Simulation summary

* Y2ScAlN4 [Pmmm]: WC mh* (harmonic average over directions) 0.312 mₑ
* GaAlBAs3 [P3m1], at 7.5 GPa: PBEsol (remark: without LO-TO splitting) highest optical phonon frequency at Γ 663 1/cm
* RbAgZnS2 [C2/c]: BEEF-vdW lowest optical-branch frequency at the BZ center (negative for an imaginary mode) 21.44 1/cm
* Ta4NbV2 [Cmmm]: PET-OMAD-S (machine-learned potential) modulus of rigidity (Hill average) 53.15 GPa, modulus of elasticity (Hill average) 145.0 GPa, max. Γ phonon freq. (computed cell) 306.4 1/cm, formation energy referenced to the P6/mmm phases of Ta4V3 and Ta4Nb3 2.796 meV atom⁻¹, VRH Poisson's ratio 0.364, isotropic aggregate VP 4.340 km s⁻¹
* BaCu4P2 [Cmmm]: PBEsol calculated VBM–CBM gap 0.0 eV
* CuAu-ordered Ga0.5Al0.5As: LDA volume 22 Å³/atom
* MgBe2Zn2Te5 [R3m]: r²SCAN lowest optical-branch frequency at the BZ center (negative for an imaginary mode) 29.13 1/cm, average lattice thermal conductivity at 300 K 11.77 W m⁻¹ K⁻¹, in-plane (⊥ c) lattice thermal conductivity at 300 K 14.00 W m⁻¹ K⁻¹, average κL at 300 K (isotopically pure) 12.47 W m⁻¹ K⁻¹
* CaPb3Se4 [Cmmm]: PBEsol volume 28 Å³/atom
* SrLa2S2F4 [I4/mmm], +1% isotropic strain within the (001) plane: AM05 calculated VBM–CBM gap 1.8 eV
* CdAlSbSe [R3m], -2% biaxial strain in the (0001) plane: PBEsol volume 28 Å³/atom
* CoAuIn [Imma]: r²SCAN lowest optical-branch frequency at the BZ center (negative for an imaginary mode) -34.82 1/cm
* RbCsMgBrCl3 [I4mm], +1% biaxial strain in the (001) plane: PBEsol volume 31 Å³/atom